compound & system & method & remark & ¹⁷O NMR quadrupolar coupling parameter C_Q [MHz] \\
\hline
a-InGaZnO$_{4}$ & O atom (bonded to 2 In and 1 Zn; to 3 In and 1 Zn without the defect; 2.69 Å from the defect) at interstitial H (charge +1; as a hydroxyl; nearest metals Ga at 2.4 Å, In at 2.6 Å, Ga at 2.8 Å, Ga at 2.9 Å and Zn at 3.0 Å) & LAK on r2SCAN geometries & such values missed their lab check; a learned potential made the glass; includes a lasting rearrangement of the glass & 2.67 \\